Simulation summary

- gaseous MeCp, name: methylcyclopentadienyl radical: ωB97X-D3(BJ) minimum Hirshfeld spin population on a single CH group -0.03, maximum Hirshfeld spin on an individual CH fragment 0.33
- TiO2 (rutile), (110) film strained 50% of the way to the lattice of IrO2, space group Cmm2, the ideal rutile cell's axes a ≤ b, single domain at 0 K and fixed strain: DFT-PBEsol (remark: the same calculation in r2SCAN+rVV10 missed its lab check; the cell is polar, so this may be a frozen ferroelectric's response; undoped rutile TiO2 comes out much too soft) static relative permittivity ε_r (lowest principal value) 99.3, median eigenvalue of the static permittivity tensor ε_s 116, largest principal static dielectric constant 144
- Ru in P63/mmc, no. 194, unsupported (10-10) film with a thickness of 0.47 nm, made, 4 atomic layers, Ru termination top and bottom, bulk-truncated d_12 = 0.78 Å: DFT-r2SCAN N(E_F) 1.36 states/(eV atom)
- gaseous TeOF⁻, singlet, anion of: fluorooxotellurium: ωB97X-D3(BJ) Hirshfeld atomic charge of Te -0.07 e, Hirshfeld atomic charge of O -0.57 e, Hirshfeld atomic charge of F -0.35 e
- CuAl2 in I4/mcm, (110) surface, outer planes as cut: Al2/Al/Cu2/Al at depths of 0.0/1.4/2.1/2.9 Å, axes: 6.0 × 6.0 × 4.9 Å: RPBE//rev-vdW-DF2 (remark: not checked against measurements) WF 4.28 eV
- first saddle point along the path for aqueous-phase Si–N cleavage by HF2⁻ in a SiH(OH)2–NHSiH3 cluster representing silicon nitride, 3 further explicit waters, etchant at 1 mol/L, associative path; at this point: Si-F forms: B3LYP-D4/C-PCM interatomic distance r(Si-N) for the bond to the departing group 1.738 Å, unsigned wavenumber of the imaginary mode 78 1/cm, forming Si–F bond distance 2.328 Å, ∠(incoming group···central atom–leaving group) 79 deg
- rock salt Al0.83Sc0.17N with In on 16.7% of the cation sites, stress-free, one quasi-random Al32Sc8In8N48 cell: DFT-PBEsol (remark: the same calculation in r2SCAN+rVV10 missed its lab check) ΔE relative to wurtzite 240.3 meV per formula unit
- amorphous Al2O3 on β-Ga2O3(-201), O atom (bonded to 3 Al at 1.76 to 1.93 Å; 5.0 Å into the amorphous Al2O3 from the interface) in a stack: HSE06 ΔSCF (remark: atoms' shifts narrowly missed their lab check; one small model of the interface; the glass has partly ordered; includes this model's interface dipole) ΔBE of O 1s (reference: mean line inside β-Ga2O3) 0.08 eV
- amorphous In-Ga-Zn-O (In:Ga:Zn = 4:2:3), 24 Zn atoms, defect-free quenched configuration #4: LAK on r²SCAN geometries (remark: such values missed their lab check; a learned potential made the glass) ⁶⁷Zn C_Q magnitude averaged over all sites 23.1 MHz, mean absolute ⁶⁷Zn C_Q of the 20 ZnO4 sites 24.2 MHz, mean absolute ⁶⁷Zn C_Q of the 4 ZnO5 sites 17.4 MHz
- reaction Rh(CO)* → Rh* + CO* on Si-terminated MnP-type RhSi(011) (axes b < a < c): harmonic transition-state theory on r²SCAN+rVV10//rev-vdW-DF2 (remark: the same calculation in rev-vdW-DF2 missed its lab check on barriers) lg(k_fwd/s⁻¹) at 200 °C -1.3, lg(k_fwd/s⁻¹) at 300 °C 1.1, lg(k_fwd/s⁻¹) at 400 °C 2.9, log10(k_rev/s⁻¹) at 300 °C, per site at unit coverages 10.1
- gas-phase ion-pair formation e⁻ + n-C5H12 → CH3CHCH2CH2CH3⁺ + H⁻ + e⁻, parent molecule: pentane: B2GP-PLYP-D3(BJ)//ωB97X-D3(BJ) (remark: not checked against measurements) minimum energy thermochemically required for the reaction at 0 K 10.61 eV
- hydroxylated α-Al2O3(0001), with 15.3 bridging OH per nm², reaction O-H* + Al(OiPr)3 → O-Al(OiPr)2* + iPrOH (first ligand exchange), 1.37 nm² cell: rev-vdW-DF2//r²SCAN+rVV10 (remark: not checked against measurements; other bonds change too) E(separated products) − E(separated reactants) -1.44 eV
- clean W(100), one impact of a neutral 15 eV He atom, perpendicular impact on a slab at 0 K, lateral offsets of 1.87 Å from an uppermost W and 0.60 Å from W lying 1.5 Å below the top, depth positive below the highest host atom: r²SCAN molecular dynamics (remark: one trajectory, not a mean) net potential-energy increase ΔE_p after 89.5 fs 0.69 eV
- bare rutile SnO2(110), etch step Cl2(g) → Cl (on 1 O) + Cl (on 1 Sn) (Cl2 breaking its Cl-Cl bond), 1.29 nm² cell: r²SCAN+rVV10 (remark: sensitive to the slab's thickness) slab HOMO energy vs. vacuum before the reaction step -7.83 eV, energy of the lowest unoccupied state of the initial slab, referenced to vacuum -6.43 eV, transition-state shift in the cell's outward dipole moment, referenced to the surface before the step 0.02 e Å
- surface reaction CH2CHO* + O* ⟶ CH2CO* + OH* on the Ir(111) slab: optB88-vdW//rev-vdW-DF2 (remark: not checked against measurements) reaction energy with each species adsorbed separately -0.07 eV
- Si in Fd-3m, no. 227, perfect dislocation of 60° character, Burgers vector 1/2⟨110⟩, line along ⟨110⟩, glide plane (111), core structure: glide set, with a 5/7 ring and its core atoms paired along the line, dipole array with cores 18 Å apart: DFT-r2SCAN (remark: not checked against measurements) smallest Si-Si bond distance in the core region 2.28 Å, largest Si–Si bond distance in the core region 2.54 Å
- gas-phase dissociative electron attachment e⁻ + MgCl(NHMe) → Mg(NHMe) + Cl⁻: B2GP-PLYP-D3(BJ)//ωB97X-D3(BJ) (remark: not checked against measurements) minimum energy thermochemically required for the reaction at 0 K 1.26 eV
- an isolated pair of neutral Rb and Pd atoms, lowest electronic state found, head-on collision, by centre-of-mass energy: scalar-relativistic r²SCAN (remark: not checked against measurements) r_min(E = 1 eV) 1.921 Å, r_min(E = 3 eV) 1.808 Å, r_min(E = 10 eV) 1.616 Å, r_min(E = 30 eV) 1.397 Å, r_min(E = 100 eV) 1.136 Å, r_min(E = 300 eV) 0.908 Å
- c-[C(C)CHCHCHCHCH]* → CHCHCHCHCHCC* on Mo(110): rev-vdW-DF2 stretched C–C distance of the dissociating bond in the transition state 1.99 Å, absolute value of the transition-state imaginary frequency, frozen slab 379 1/cm, net Bader charge of the adsorbate at the transition state -1.97 e, ZPE difference between transition state and initial state -0.06 eV
- the gas-phase dissociation InMe3(C2H4) → InMe2(C2H4) + CH3: ωB97M-V//ωB97X-D3(BJ) (remark: not checked against measurements) D_0 2.73 eV
- the gas-phase reaction BiCl2(OMe) → BiCl2 + OMe: CCSD(T)//PBE0-D3(BJ) (remark: not checked against measurements) enthalpy of bond dissociation at 298 K 260.0 kJ/mol
- gas-phase reaction SiMe3(NMe2) + H2O → SiMe3(OH) + HNMe2: r²SCAN-D4//PBE0-D3(BJ) (remark: not checked against measurements; the barrier from the reactants' complex may be much higher) H_TS − ΣH(separated reactants) at 298 K, one step 70.0 kJ/mol
- wurtzite-structure AlN containing 8.33 at.% magnesium and 8.33 at.% titanium relative to total cations, (0001) film, +1% biaxial strain, one Al40Mg4Ti4N48 SQS: DFT (LDA) (remark: not checked against measurements) a-axis lattice parameter 3.162 Å, c-axis length 4.899 Å
- gas-phase dissociative ionization e⁻ + Me2SO → CH3S(O)CH2⁺ (rearranged) + H + 2 e⁻, parent molecule: dimethyl sulfoxide: PBE0-D3(BJ)//ωB97X-D3(BJ) (remark: not checked against measurements) minimum energy thermochemically required for the reaction at 0 K 11.53 eV
- In2O3 in the amorphous state, metal atom (of those within 4 Å) whose 1s level changes most at an O vacancy (charge +2): LAK ΔSCF on r²SCAN geometries (remark: not checked against measurements; a learned potential made the glass; without the cell's charged background, about 0.2 eV higher per unit of positive charge; some sites aren't minima in HSE06; some sites include a lasting rearrangement of the glass) average In 3d chemical shift at 16 indium sites from the mean indium binding energy in the defect-free film 0.39 eV, lowest In 3d chemical shift from the mean indium binding energy in the defect-free film (16 sites where the atom is indium) -0.19 eV, In 3d binding energy minus its mean over In atoms in the defect-free film, highest of 16 sites where the atom in question is In 0.85 eV, mean shift in In 3d core-electron binding energy (ΔCEBE) across the 3 sites whose first coordination shell is 4 O, measured from the In average in the defect-free film 0.32 eV, mean shift in In 3d core-electron binding energy (ΔCEBE) across the 13 sites whose first coordination shell is 5 O, measured from the In average in the defect-free film 0.41 eV
- CH3O(ads) → HCHO(ads) + H(ads) on tetragonal MoSi2(110) (Mo/Si termination): rev-vdW-DF2 C-H separation at the saddle point for the dissociating bond 1.66 Å, absolute value of the transition-state imaginary frequency, frozen slab 670 1/cm, net Bader charge of the adsorbate at the transition state -1.23 e, ZPE difference between transition state and initial state -0.14 eV
- Ag in Fm-3m, free-standing 1.23 nm thick (100) film, 6 atomic layers: DFT-r2SCAN (remark: not checked against measurements) excess energy with respect to bulk at 0 K 0.175 eV atom⁻¹, surface excess energy based on nominal area at 0 K 1.00 J/m^2
- separation of gas-phase Fe(CO) into neutral Fe and CO fragments: B2GP-PLYP-D3(BJ)//ωB97X-D3(BJ) (remark: not checked against measurements; a ground state's spin is unsure; the neutral has a lower form) D_0 0.31 eV
- an isolated pair of neutral Co and Lu atoms, lowest electronic state found, the interaction energy over the bare nuclei's repulsion: scalar-relativistic r²SCAN (remark: not checked against measurements; r2SCAN's free Co atom has a configuration that isn't the lowest in CCSD(T)) φ(r = 1.6 Å) 7.49e-05, φ(r = 1.8 Å) -0.000104, φ(r = 2 Å) -0.000157
- dissociation of adsorbed CCCC into 2 adsorbed C2 on the Si-terminated NbSi2(10-12) surface: RPBE//rev-vdW-DF2 (remark: not checked against measurements) reaction energy with each species adsorbed separately 0.90 eV
- the gas-phase reaction InMe2(NHMe) → InHMe2 + HN=CH2: ωB97M-V//PBE0-D3(BJ) (remark: not checked against measurements) ΔH(298 K) of reaction 121.7 kJ/mol, reaction Gibbs free energy at 298 K and 1 bar 76 kJ/mol, reaction Gibbs free energy at 500 K and 1 bar 44 kJ/mol, reaction Gibbs free energy at 700 K and 1 bar 13 kJ/mol
- a-HfO2 with an areal F density of 6.7 atoms nm⁻², band of the Hf-F stretch of F bonded to Hf (mixed with the antisymmetric Hf-O stretch of O bonded to three Hf; one mode per cell), 1.2 nm² per periodic cell: rev-vdW-DF2 (remark: one small patch, and a learned potential made the glass) mean bond length ⟨r⟩ of the stretching bonds 1.906 Å